Calculated properties

crystal & case & theory & remark & log10 of the equilibrium fractional coverage by the intact molecule, ignoring reactions (250 °C) \\
\hline
amorphous SiO$_{2}$ with 4.1 OH/nm² & pentakis(dimethylamido)tantalum adsorbed, A = 1.45 nm², P = 10 Pa & transition-state theory on rev-vdW-DF2//r2SCAN+rVV10 & not checked against measurements; one patch of a glass that a learned potential made; the slab has a lower form & -5.6 \\